r2SCAN+rVV10 on rescaled r2SCAN geometries run on Pd (space group Fm-3m, cubic), vacancy-trapped fluorine, F next to 12 Pd, including the vacancy's formation, F taken from F2 gas (remark: not checked against measurements; run without spin, though r2SCAN would give the crystal moments) finished: solution energy without ZPE correction = -0.14 eV, E_sol incl. r2SCAN ZPE = -0.16 eV
DFT-r2SCAN run on amorphous InGaZnO_x (In/Ga/Zn molar ratio 4/2/3), O atom (bonded to 3 In and 1 Zn; 2.56 Å from the defect) at an O vacancy (charge 0; the missing O was bonded to 1 In, 1 Ga and 2 Zn; nearest metals Ga at 1.5 Å, Zn at 1.7 Å, Zn at 2.1 Å, In at 2.4 Å and Zn at 3.4 Å) (remark: not checked against measurements; a learned potential made the glass; with the core hole its sign may differ) finished: O 1s binding energy shift without final-state effects, relative to the O average in the defect-free film = 0.67 eV, initial-state O 1s core-level binding energy shift relative to the same atom in the defect-free structure = 0.16 eV